Calculated properties

HSE06 run on rhombohedral Al3NiTi2 (R-3m, rhombohedral) finished: formation energy = -0.50 eV atom⁻¹
PBEsol run on orthorhombic CdCu2GeSe2Te2 (Fmm2, orthorhombic) finished: formation energy = -0.21 eV atom⁻¹
PBEsol run on orthorhombic In4Ru3FeSc4 (Imm2, orthorhombic) finished: formation energy = -0.36 eV atom⁻¹
HSE06 run on hexagonal CuPdBa2P2 (P-6m2, hexagonal) finished: formation energy = -0.98 eV atom⁻¹
LDA run on Pb2SSe (R-3m) finished: formation energy = -0.57 eV atom⁻¹
r2SCAN run on orthorhombic AlInB2P4 (Pmm2, orthorhombic) finished: formation energy = -0.17 eV atom⁻¹
HSE06+D3(BJ) run on orthorhombic Hf6TeSe3 (Amm2, orthorhombic) finished: formation energy = -1.04 eV atom⁻¹
HSE06 run on orthorhombic Al2B3N4As (Imm2, orthorhombic) (remark: doubtful: it includes the strain energy of another functional's geometry) finished: formation energy = -0.65 eV atom⁻¹
PBEsol run on rhombohedral AlFeH6 (R-3, rhombohedral) finished: formation energy = 0.15 eV atom⁻¹
LDA run on tetragonal AuNiCo4 (P4/mmm, tetragonal) (remark: doubtful: it includes the strain energy of another functional's geometry) finished: formation energy = 0.15 eV atom⁻¹
r2SCAN run on K6H4IBr (C2/m) finished: formation energy = -0.80 eV atom⁻¹
r2SCAN run on monoclinic Y4N2S2Se (C2/m, monoclinic) finished: formation energy = -2.20 eV atom⁻¹
HSE06 run on triclinic AlGaIn2Sb3As (P1, triclinic) finished: formation energy = -0.28 eV atom⁻¹
PBEsol run on tetragonal Al2CuZr2 (P4/mbm, tetragonal) finished: formation energy = -0.37 eV atom⁻¹
RPA@r2SCAN run on BaAu5 (P6/mmm) finished: formation energy = -0.43 eV atom⁻¹
RPA@r2SCAN run on orthorhombic PdCr4 (Fmmm, orthorhombic) (remark: doubtful: it includes the strain energy of another functional's geometry) finished: formation energy = 0.12 eV atom⁻¹
r2SCAN run on orthorhombic CoHf2N (Cmcm, orthorhombic) finished: formation energy = -0.95 eV atom⁻¹
LDA run on cubic Rh3NiRu4P4 (P-43m, cubic) (remark: doubtful: it includes the strain energy of another functional's geometry) finished: formation energy = -0.54 eV atom⁻¹
HSE06 run on tetragonal CuAg2SbSe4 (I-42m, tetragonal) (remark: doubtful: it includes the strain energy of another functional's geometry) finished: formation energy = -0.20 eV atom⁻¹
MS0 run on Cd2HgZn3Te6 (P3m1) (remark: doubtful: it includes the strain energy of another functional's geometry) finished: formation energy = -0.39 eV atom⁻¹
HSE06 run on monoclinic Bi2RbCsS4 (C2, monoclinic) finished: formation energy = -0.80 eV atom⁻¹
PET-OMAD-S (machine-learned potential) run on tetragonal YSi2 (yttrium disilicide) (I4/mmm, tetragonal) finished: formation energy = -0.33 eV atom⁻¹
LDA run on tetragonal ZnAu3Hf2 (P4mm, tetragonal) finished: formation energy = -0.45 eV atom⁻¹
r2SCAN run on MgHg3Se3Te (P3m1) finished: formation energy = -0.52 eV atom⁻¹